First-principles data

Formula & Symmetry & System & Functional & Remark & Result \\
\hline
In$_3$Al$_3$P$_2$Sb$_4$ & Cm & - & PET-OMat-S (machine-learned potential) & - & formation energy -0.1 eV/atom \\
monteponite (cadmium oxide) & - & (001) slab, 7.1 Å thick layer & r2SCAN+D3(BJ) & - & electron affinity 4.7 eV \\
InAlAsBi & Pm & neutral As interstitial, 32-atom cell, from the pure elements & PW91 & doubtful: it includes the strain energy of another functional's geometry & formation energy 1.5 eV \\
Cd$_3$ZnS$_2$Se$_2$ & P3m1 & - & r2SCAN meta-GGA & - & lattice constant a 4.148 Å; lattice constant c 13.75 Å \\